According to LDA on r²SCAN+rVV10 geometries, an isolated slab with 8 metal-atom layers built from bulk P42/nmc ZrO2 in the (100) orientation (1 adsorbed NH3 per face per 37 Å² surface unit cell, indices based on a 3.6 × 3.6 × 5.2 Å unit cell) (remark: not checked against measurements) has an E_rel of the parent crystal (reference: bulk monoclinic P21/c) of 54.7 meV per cation.
At the PBEsol on r²SCAN+rVV10 geometries level, a free-standing (001) film of 6 cation layers cut from tetragonal (P42/nmc) HfO2 (indexed on a 3.6 × 3.6 × 5.2 Å cell, with 2 NH3 taken up on each face per 25 Å² cell) (remark: not checked against measurements) shows an E_rel of the parent crystal (reference: bulk monoclinic P21/c) of 134.8 meV per cation.
At the one-shot HSE06 on r²SCAN+rVV10 orbitals and geometries level, an isolated slab with 6 metal-atom layers built from bulk P42/nmc Hf0.5Zr0.5O2 in the (110) orientation (indices defined for lattice constants 3.6, 3.6, 5.2 Å, hafnium and zirconium occupying alternate planes, double-sided adsorption with 2 NH3 per side in a 26 Å² cell) (remark: not checked against measurements) shows an E_rel of the parent crystal (reference: bulk monoclinic P21/c) of 125.9 meV per cation.